Formula  Space group  Method  Reflectivity at 450 nm [%]  Reflectivity at 550 nm [%]  Reflectivity at 633 nm [%]  Reflectivity at 650 nm [%]
Ti₂TaW  Imma, orthorhombic  r2SCAN  48  49  53  55
Ba2TaNbO6  Fm-3m  r2SCAN  4  3  40  49
Pt₂RhIn  P4/mmm, tetragonal  r2SCAN  58  65  59  59
Ag₂AuAl  I4/mmm, tetragonal  r2SCAN  74  71  73  74
CuMg₆CoO₈  P4/mmm, tetragonal  r2SCAN+U  6  6  10  11
Ti₆CrRh₅  Cmmm, orthorhombic  r2SCAN  47  58  60  59
Ba2Cu3Al5  Ibam  r2SCAN  51  51  58  59
Mg₅Ga₄Al₄  I4/m, tetragonal  r2SCAN  77  75  69  70
MgZn2Ga3  Cmmm  r2SCAN  87  85  84  84
V₂MoAl  P4/mmm, tetragonal  r2SCAN  55  60  64  64
Y3InO  I4/mmm  r2SCAN  40  48  55  55
Mg12PtIn3  P4/mmm  r2SCAN  78  81  84  85
Au₂InAl₂  P6₃/mmc, hexagonal  r2SCAN  67  57  58  60
ZrCrAl₆  P4/mmm, tetragonal  r2SCAN  56  51  52  52
HfNiPdIn  F4̄3m, cubic  r2SCAN  39  42  47  46
Ti₃Ni₂IrGa₃  P6̄2m, hexagonal  r2SCAN  52  55  55  54
PdAu2Zn  I4/mmm  r2SCAN  51  63  66  66
Zr₆AlP₂  P6̄2m, hexagonal  r2SCAN  43  57  63  63
TmAu  Cmcm, orthorhombic  r2SCAN  58  61  65  65
Y₅Pd₄Al  P4/mmm, tetragonal  r2SCAN  42  50  50  51
MgCu₄Zn  F4̄3m, cubic  r2SCAN  64  68  82  83
Rh₆Ga₅Ge  Cmmm, orthorhombic  r2SCAN  49  49  48  48
Ca₃Pt₇Au₂  R3̄m, rhombohedral  r2SCAN  54  60  63  62
RhSi2  Cmce  r2SCAN  35  39  46  48